Calculated properties

cubic ordered Si$_{0.25}$Ge$_{0.75}$C [P-43m]
functional: HSE06@PBE
calculated band gap: 2.52 eV